Computed values

| compound | space group | functional | volume [Å³ per atom] |
|---|---|---|---|
| LaSnO2Br | Fmm2 | HSE06 | 20.0 |